surface obtained by adding 10.9 F atoms per nm² to bare Al(111), recoil ejection of AlF from the surface, outward momentum normal to the surface imparted to the entire AlF moiety, attached via 4 Al–F bonds with its Al lying 1.55 Å beneath the topmost atom, 0.83 nm² simulation cell, 0 K by r2SCAN → mean length of its Al-F bonds to the surface (before the kick) 1.81 Å, Al-F bond length within the group (before the kick) 1.64 Å, total Bader charge of the group (before the kick) 1.71 e, Bader charge of the kicked Al (before the kick) 2.54 e, mean Bader charge of the F bonded to it (before the kick) -0.90 e